Calculated properties

* WO(CH3)F3 adsorbed on W(110): optB88-vdW//rev-vdW-DF2 (remark: the same calculation in rev-vdW-DF2 missed its lab check; some starts fell apart, so it may be short-lived) reaction energy of formation from solid tungsten and the gases CH4, HF, H2O and H2 -4.05 eV
* amorphous Si3N4 with surface densities of 4.3 NH2 and 4.3 NH per nm², reaction Ru(tmm)(CO)3 → Ru(tmm)(CO)2* + CO (Ru(tmm)(CO)3 = tricarbonyl(trimethylenemethane)ruthenium) at a full inhibitor layer of acetylacetone (enol) (bound by Hacac + NH2* → C5H7O2* + NH3; 3.4 per nm²), surface cell area 1.16 nm²: r2SCAN+rVV10 (remark: not checked against measurements; from a constrained structure, not a true saddle; its edge-sharing tetrahedra may be unusually reactive; one patch of a glass that a learned potential made; the slab has a lower form) ΔE‡ relative to the separated reactants 5.81 eV, activation barrier from the adsorbed state 6.30 eV, change in transition-state energy due to the inhibitor (inhibited − uninhibited, most favorable site on each) 4.89 eV